Calculations on a film of Pt3Te4 on AlN(0001) with r2SCAN yield a γ_int of 1.86 J/m^2.